Simulation summary

UPtGe (space group P-62m); PET-OMat-S (machine-learned potential) (remark: without LO-TO splitting); highest optical phonon frequency at Γ: 169 cm-1
ordered Al₀.₅In₂.₅Zr₂ (space group P4/mmm); PET-OMAD-S (machine-learned potential) (remark: without LO-TO splitting); highest optical phonon frequency at Γ: 314 cm-1
Y₂ScGaN₄ (space group C2/m); DFT (PBEsol) (remark: without LO-TO splitting); highest optical phonon frequency at Γ: 597 cm-1
TaIrCoZn (space group F4̄3m); PET-OMat-S (machine-learned potential) (remark: without LO-TO splitting); highest optical phonon frequency at Γ: 195 cm-1
Ca2TiO3F2 (space group P4/nmm); SevenNet-l3i5 (machine-learned potential) (remark: without LO-TO splitting); highest optical phonon frequency at Γ: 852 cm-1
LaAuPb (space group P6₃mc), applied [11̄00]–[0001] shear of +1.5%; DFT (PBEsol) (remark: without LO-TO splitting); highest optical phonon frequency at Γ: 137 cm-1
Mn₅Fe (space group Cm); DFT (PBEsol) (remark: without LO-TO splitting); highest optical phonon frequency at Γ: 313 cm-1
ZrFeH (space group Pmma); rVV10 (remark: without LO-TO splitting); highest optical phonon frequency at Γ: 1352 cm-1
Pd₂AlGe (space group P2₁/c); PET-MAD-S 1.6 (machine-learned potential) (remark: without LO-TO splitting); highest optical phonon frequency at Γ: 331 cm-1
Nb₄Cu₃Rh (space group Pmmm); DFT (PBEsol) (remark: without LO-TO splitting); highest optical phonon frequency at Γ: 263 cm-1
Ca₃La₆BC₂Pb₃ (space group C2/m); MACE-MPA-0 (machine-learned potential) (remark: without LO-TO splitting); highest optical phonon frequency at Γ: 368 cm-1
C₅H₆O₂ (space group P2₁/c); r²SCAN+D3(BJ) (remark: without LO-TO splitting); highest optical phonon frequency at Γ: 3202 cm-1
TiSiO₄ (space group Cmmm); rigid-ion Morse (force field) (remark: without LO-TO splitting); highest optical phonon frequency at Γ: 953 cm-1
Cd₂Sn₂Sb₃P (space group C2); PET-MAD-S 1.6 (machine-learned potential) (remark: without LO-TO splitting); highest optical phonon frequency at Γ: 301 cm-1
TiIrNi₂Ge₂ (space group P4mm); PET-OMat-S (machine-learned potential) (remark: without LO-TO splitting); highest optical phonon frequency at Γ: 298 cm-1
Cu₃PtZn (space group C2/c); DFT (PBEsol) (remark: without LO-TO splitting); highest optical phonon frequency at Γ: 245 cm-1
Rb₃ClBr₂ (space group P3̄m1); DFT-LDA (remark: without LO-TO splitting); highest optical phonon frequency at Γ: 148 cm-1
C₅₀H₄₈N₆S₂ (space group P1̄); rVV10 (remark: without LO-TO splitting); highest optical phonon frequency at Γ: 3176 cm-1
Pb₂LaTaO₆ (space group R3̄); MACE-MPA-0 (machine-learned potential) (remark: without LO-TO splitting); highest optical phonon frequency at Γ: 714 cm-1
Ti₂W₅ (space group C2/m); MACE-MPA-0 (machine-learned potential) (remark: without LO-TO splitting); highest optical phonon frequency at Γ: 281 cm-1
CoPtNi₂ (space group P4/mmm); EAM (force field) (remark: without LO-TO splitting); highest optical phonon frequency at Γ: 285 cm-1
LiIn₃P₂Te₂ (space group P4̄m2); PET-MAD-S 1.6+D3(BJ) (machine-learned potential) (remark: without LO-TO splitting); highest optical phonon frequency at Γ: 363 cm-1
SrAg₂Pb₂ (space group P4/nmm); PET-MAD-S 1.6 (machine-learned potential) (remark: without LO-TO splitting); highest optical phonon frequency at Γ: 144 cm-1
Pb₄HgS₅ (space group R3̄m); MACE-MPA-0 (machine-learned potential) (remark: without LO-TO splitting); highest optical phonon frequency at Γ: 254 cm-1